Simulation summary

Neutral V_Mg in Mg3Hf3Zr (space group P6_3/m, #176) (28-atom supercell, referenced to the pure elements) was studied in PET-OMat-S (machine-learned potential), where its energy of formation equals 1.6 eV.
Neutral V_Cu in KCu4S3 (space group P4/mmm, #123) (32-atom supercell, referenced to the pure elements) was studied in HSE06 (remark: doubtful: it includes the strain energy of another functional's geometry), where its energy of formation equals 1.0 eV.
Within rev-vdW-DF2, a neutral Ru vacancy in Sc3Ru3Ge2Si (space group P-62m) (27-atom cell, from the pure elements) (remark: doubtful: it includes the strain energy of another functional's geometry) is found to have an energy of formation of 2.2 eV.
Neutral Ir_Zr in ZrIr2Pd (space group P4/mmm, #123) (32-atom supercell, referenced to the pure elements) was studied in r²SCAN-L (remark: doubtful: it includes the strain energy of another functional's geometry), where its energy of formation equals 4.2 eV.